First-principles data

surface reaction cyclo[C(CHCH)CHCHCHCH](ads) → cyclo[C(CHC)CHCHCHCH](ads) + H(ads) on Ru(0001) | optB88-vdW//rev-vdW-DF2 (remark: the same calculation in rev-vdW-DF2 missed its lab check) | reaction barrier measured from the adsorbed reactant: 0.40 eV
dissociation of adsorbed CH₂CHCCH into adsorbed CHCHCCH and H on Rh(211) | rev-vdW-DF2 (remark: this method missed its lab check) | reaction barrier measured from the adsorbed reactant: 0.56 eV | E_TS relative to the gas-phase reactant: -3.36 eV